According to optB88-vdW//rev-vdW-DF2, the reaction Ru(tmm)(CO)3(g) + AlCl3(g) + 1/2 H2(g) → RuAl(s) + 2 C2H2(g) + 3 CO(g) + 3 HCl(g) (tmm: trimethylenemethane) (remark: this method missed its lab check, putting depositions too far uphill) has a ZPE-uncorrected reaction energy (electronic energies only) of 8.80 eV, a reaction free energy at 200 °C with each gas at 1 bar of 4.42 eV, a reaction free energy at 300 °C with each gas at 1 bar of 3.62 eV and a reaction free energy at 400 °C with each gas at 1 bar of 2.81 eV.
At the r2SCAN+rVV10//rev-vdW-DF2 level, Ni(PF$_{3}$)$_{4}$(g) + 6 SiH$_{2}$I$_{2}$(g) → NiSi$_{2}$(s) + 4 SiHI$_{3}$(g) + 4 PF$_{3}$(g) + 4 H$_{2}$(g) (remark: this method missed its lab check, putting depositions too far uphill) shows a ZPE-uncorrected reaction energy (electronic energies only) of 1.23 eV, a reaction free energy at 200 °C with each gas at 1 bar of -2.08 eV, a reaction free energy at 300 °C with each gas at 1 bar of -2.69 eV and a reaction free energy at 400 °C with each gas at 1 bar of -3.30 eV.
At the r2SCAN+rVV10//rev-vdW-DF2 level, the reaction Ta(N(CH3)2)5(g) + 3 Al(C2H5)3(g) → Al3Ta(s) + 5 CH3NCH2(g) + 9/2 C2H4(g) + 9/2 C2H6(g) + 5/2 H2(g) (remark: this method missed its lab check, putting depositions too far uphill) shows a ZPE-uncorrected reaction energy (electronic energies only) of 7.08 eV, a reaction free energy at 200 °C with each gas at 1 bar of -2.14 eV, a reaction free energy at 300 °C with each gas at 1 bar of -3.83 eV and a reaction free energy at 400 °C with each gas at 1 bar of -5.50 eV.
According to rev-vdW-DF2, the reaction Rh(acac)(cod)(g) + 3/4 CH3CH2OH(g) → Rh(s) + 7/4 CH2CO(g) + 5 C2H4(g) + CO(g) (acac: acetylacetonate, cod: 1,5-cyclooctadiene) (remark: this method missed its lab check, putting depositions too far uphill) has a ZPE-uncorrected reaction energy (electronic energies only) of 6.49 eV, a reaction free energy at 200 °C with each gas at 1 bar of 0.85 eV, a reaction free energy at 300 °C with each gas at 1 bar of -0.19 eV and a reaction free energy at 400 °C with each gas at 1 bar of -1.22 eV.